compound & symmetry & system & functional & result & experimental value \\
\hline
orthorhombic PbIn2S4 (lead indium sulfide) & Pnma & (100) face & r2SCAN & IP 6.4 eV & - \\
Heusler Ru2NbGa & Fm-3m & - & r2SCAN & total magnetic moment per atom 0.0 Bohr magnetons per atom & - \\
trigonal InGeO3 & P-31m & - & the study of doping limits (r2SCAN, against HSE06's band edges) & E_CBM − E_pin for n-type doping -0.87 eV; E_pin(p-type) − E_VBM 1.48 eV; lower of the n-type and p-type doping limits -0.87 eV & - \\
hexagonal Ni-Sn compound NiSn & P6_3/mmc & (11-20) face, spin-restricted & r2SCAN & work function Φ 4.6 eV & - \\
sodium sulfate-V & - & - & r2SCAN & total magnetic moment per atom 0.0 Bohr magnetons per atom & - \\
triclinic Ga7Al8BAs8P8 & P1 & - & r2SCANh & ΔEf -0.5 eV per atom & - \\
monoclinic Y5SnTe5 (yttrium tin telluride) & C2/m & compare: mixture & RPBE & GGA-RPBE atomic volume 33.14 A^3/atom; ΔEf (RPBE) -1.304 eV per atom & - \\
cubic Hf-Co-Al compound HfCo4Al & F-43m & - & r2SCAN & theoretical Eg 0.0 eV & - \\
orthorhombic GaSb3O6 & Cmc2_1 & - & r2SCAN & total magnetic moment per atom 0.0 Bohr magnetons per atom & - \\
monoclinic lanthanum calcium borate (CaLa2B10O19) & C2 & - & HSE06 & theoretical minimum direct energy gap 7.62 eV & band gap 8.3 eV \\
orthorhombic Sr3Cu4Ge4 (strontium copper germanide) & Immm & - & r2SCAN & density 6.04 g/cm3; formation energy ΔEcp relative to the most competing phases 141 meV per atom; cohesive energy of the solid 3.64 eV per atom; DOS at EF 0.58 per eV per atom & - \\
HfRuGe2 & Pbam & - & PBEsol & ΔEf -0.6 eV per atom & - \\